First-principles data

ωB97X-D3(BJ) predicts that the transition state of the gas-phase ligand exchange PtH2(MeCp)(CH3) + AlH3 → PtH3(MeCp) + AlH2(CH3) (step 2 of 2 on the singlet surface) has a Mayer BO (H-Al, longer additional reactant–reactant bond) of 0.15 and a q_Hirshfeld (first reactant fragment) of 0.06 e.